| Crystal | Space group | Case | Functional | Remark | Total spin moment m_s of the cell [μB] | Maximum spin magnetic moment on a single atom [μB] |
|---|---|---|---|---|---|---|
| intermetallic LiNbFeSn | F-43m, no. 216 | neutral Sn_Nb center, 32-atom simulation cell | mBEEF | - | 1 | 1.194 |
| Ruddlesden-Popper Ba2SnO4 | I4/mmm | As substituting for O (next to 1 Sn), 1 in 20 | RS-DDH | - | 1 | 0.383 |
| gallium aluminum nitride Ga6AlN7 | Cm, no. 8 | neutral V_Ga center (site 1 of 6), 28-atom simulation cell | r2SCAN+rVV10 | - | 3 | 0.595 |
| zinc tungsten oxide ZnWO4 | P2/c, no. 13 | Bi_W center, 1 in every 8 substituted | BEEF-vdW | - | 0.999 | 0.109 |
| ordered GeS0.375Se0.625 | P1, no. 1 | neutral V_Ge center (site 6 of 6), 32-atom simulation cell | r2SCAN+rVV10 | - | 0.000 | 0.000 |
| ScLaB2O6 | R-3, no. 148 | Hf_Sc center, 1 in every 4 substituted | r2SCAN meta-GGA | - | 1 | 0.112 |
| MoS2Cl3 | P21/c, no. 14 | neutral Mo_Cl center (site 3 of 3), 24-atom simulation cell | rVV10 | doubtful | 0.333 | 0.738 |
| KAcSeTe | R3m | Cl substituting for Se, 1 in 7 | DFT (PBEsol) | doubtful | 0.169 | 0.011 |
| AlGa7N5P3 | Pm, no. 6 | neutral N_i center, 32-atom simulation cell | r2SCAN meta-GGA | - | 0.998 | 0.344 |
| K3ScCl6 | R-3 | Ti substituting for Sc, 1 in 4 | r2SCAN+rVV10 | - | 1 | 0.871 |
| HgCd5SSe5 | R3, no. 146 | Sb_Se center (site 2 of 3), 1 in every 20 substituted | AM05 | - | 1 | 0.212 |
| copper iron tin sulfide Cu2FeSnS4 | P-42m, no. 111 | neutral Sn_i center, 32-atom simulation cell | HSEsol | - | 1.999 | 3.447 |